DFT results

We ran PBEsol on r2SCAN+rVV10 geometries on anatase TiO2 co-doped with 2 Sc on Ti and 2 Cl on O sites per 8 formula units (stress-free P1 structure, lowest-energy arrangement identified, parent anatase axes, a ≤ b) (remark: not checked against measurements) and found that its average BEC of Cl along a is -1.95 e, its ⟨Z*_bb⟩ of Cl is -0.50 e, its average Born effective charge of Cl along the c axis is -1.36 e, its average BEC of O along a is -2.74 e, its ⟨Z*_bb⟩ of O is -3.16 e and its average Born effective charge of O along the c axis is -2.01 e.